Ti3S4SeTe (P3m1), pressurized to 8 GPa / r2SCAN+D3(BJ) / lattice constant a: 3.365 Å / lattice constant c: 16.55 Å / density: 4.895 g/cm³ / mean distance to the nearest neighbour: 2.441 Å / shortest distance from S to its first shell of neighbours: 2.387 Å / longest distance from S to its first shell of neighbours: 2.399 Å
LaMn2 (Fd-3m) / HISS (remark: not the ground state; doubtful) / longitudinal speed of sound in a polycrystal: 3.562 km/s / transverse speed of sound in a polycrystal: 1.858 km/s / elastic Debye temperature: 206.5 K
ZnMnSi (P4/nmm) / HSE (remark: not the ground state; doubtful: the cell isn't fully relaxed) / formation energy: 0.03 eV per atom
B5P2As2Sb (R3m) / PET-OMAD-S (machine-learned potential) / shear modulus (Hill average): 101.5 GPa / Young's modulus (Hill average): 243.6 GPa / elastic constant C11: 281.7 GPa / elastic constant C12: 67.51 GPa / elastic constant C13: 53.72 GPa / elastic constant C33: 306.5 GPa